compound; case; method; remark; energy change on desorption of the etch product [eV]
fivefold site of ScF3(100); reaction Sc(Me2amd)3* → Sc vacancy + Sc(Me2amd)3(g) (Me2amd = N,N'-dimethylacetamidinate) at a top Sc atom (originally bonded to 5 F), 1.62 nm² cell; ωB97M-V//r2SCAN+rVV10; "not checked against measurements; a state may be metastable; includes a rearrangement of the surface; the vacancy's form may be peculiar to r2SCAN+rVV10"; 4.54